ωB97M-V//ωB97X-D3(BJ) gives gaseous Mo(PF3)5 (name: pentakis(trifluorophosphine)molybdenum) a P 3p character of the added electron's orbital in the geometry-optimised anion of 37 %, a Mo 4d character of the added electron's orbital in the geometry-optimised anion of 32 %, a F 2p character of the added electron's orbital in the geometry-optimised anion of 8 %, a Mo 5s character of the added electron's orbital in the geometry-optimised anion of 5 %, a P 3s character of the added electron's orbital in the geometry-optimised anion of 5 % and a proportion of the added electron's orbital lying outside the occupied shells of the free atoms at the optimized anion geometry of 10 %.

ωB97M-V//ωB97X-D3(BJ) gives gaseous PCl2(OSiMe3) (name: dichloro(trimethylsiloxy)phosphine) a P 3p character of the added electron's orbital in the geometry-optimised anion of 71 %, a Cl 3p character of the added electron's orbital in the geometry-optimised anion of 17 %, an O 2p character of the added electron's orbital in the geometry-optimised anion of 8 % and an RMS radius of the excess-electron orbital in the relaxed anion of 1.8 Å.

ωB97M-V//ωB97X-D3(BJ) gives gaseous P(OEt) (name: ethoxophosphorus) a P 3p character of the added electron's orbital in the geometry-optimised anion of 92 % and an RMS radius of the excess-electron orbital in the relaxed anion of 1.8 Å.

ωB97M-V//ωB97X-D3(BJ) predicts that gaseous PEt2 (name: diethylphosphorus) has a P 3p character of the added electron's orbital in the geometry-optimised anion of 89 %, a H 1s character of the added electron's orbital in the geometry-optimised anion of 4 % and an RMS radius of the excess-electron orbital in the relaxed anion of 1.9 Å.

ωB97M-V//ωB97X-D3(BJ) gives gaseous PF3 (name: phosphorus trifluoride) (remark: the ion is at best metastable) a P 3p character of the added electron's orbital in the geometry-optimised anion of 78 %, a F 2p character of the added electron's orbital in the geometry-optimised anion of 20 % and an RMS radius of the excess-electron orbital in the relaxed anion of 1.5 Å.

ωB97M-V//ωB97X-D3(BJ) predicts that gaseous PMe2(SMe) (name: (methanethiolato)dimethylphosphine) (remark: the ion is at best metastable) has a P 3p character of the added electron's orbital in the geometry-optimised anion of 57 %, a S 3p character of the added electron's orbital in the geometry-optimised anion of 32 %, a H 1s character of the added electron's orbital in the geometry-optimised anion of 6 % and an RMS radius of the excess-electron orbital in the relaxed anion of 2.3 Å.

ωB97M-V//ωB97X-D3(BJ) predicts that gaseous PCl2(NEt2) (name: dichloro(diethylamino)phosphine) has a P 3p character of the added electron's orbital in the geometry-optimised anion of 69 %, a Cl 3p character of the added electron's orbital in the geometry-optimised anion of 14 %, a N 2p character of the added electron's orbital in the geometry-optimised anion of 12 % and an RMS radius of the excess-electron orbital in the relaxed anion of 1.8 Å.

ωB97M-V//ωB97X-D3(BJ) gives gaseous PHF (name: fluorohydridophosphorus) a P 3p character of the added electron's orbital in the geometry-optimised anion of 91 %, a F 2p character of the added electron's orbital in the geometry-optimised anion of 6 % and an RMS radius of the excess-electron orbital in the relaxed anion of 1.7 Å.

ωB97M-V//ωB97X-D3(BJ) predicts that gaseous PH(OMe) (name: hydrido(methoxo)phosphorus) has a P 3p character of the added electron's orbital in the geometry-optimised anion of 91 % and an RMS radius of the excess-electron orbital in the relaxed anion of 1.8 Å.

ωB97M-V//ωB97X-D3(BJ) gives gaseous PH(tBu) (name: (tert-butyl)hydridophosphorus) a P 3p character of the added electron's orbital in the geometry-optimised anion of 94 % and an RMS radius of the excess-electron orbital in the relaxed anion of 1.8 Å.

ωB97M-V//ωB97X-D3(BJ) gives gaseous PHBr (name: bromohydridophosphorus) a P 3p character of the added electron's orbital in the geometry-optimised anion of 90 %, a Br 4p character of the added electron's orbital in the geometry-optimised anion of 9 % and an RMS radius of the excess-electron orbital in the relaxed anion of 1.8 Å.